Simulation summary

formula  case  method  result
third transition state in the aqueous cleavage of the Ge-Ge bond of GeH(GeH3)(OH)-GeH3 (a cluster model of germanium) by F⁻ with NH4⁺  3 further explicit waters, etchant at 1 mol/L, its parts already together, direct path with no adduct; at this point: H transfer  ωB97M-V/SMD//B3LYP-D4  IAO-derived charge of the germanium center 1.05 e; intrinsic atomic orbital (IAO) charge of the departing germanium -0.13 e
second TS in the Ge-Si bond-breaking reaction of the SiGe model cluster GeH3-SiH3 with NH2O⁻(aq)  3 further explicit waters, etchant at 1 mol/L, direct path with no adduct; at this point: H transfer  ωB97M-V/SMD//B3LYP-D4  IAO-derived charge of the germanium center 0.81 e; intrinsic atomic orbital (IAO) charge of the departing silicon 0.06 e
TS3 (Ge(SiH3)(OH)F-SiH3 + HF, Ge–Si cleavage path, SiGe cluster model, aq.)  3 further explicit waters, etchant at 1 mol/L, associative path; at this point: 2 H transfers  ωB97M-V/SMD//B3LYP-D4  IAO-derived charge of the germanium center 1.42 e; intrinsic atomic orbital (IAO) charge of the departing silicon -0.25 e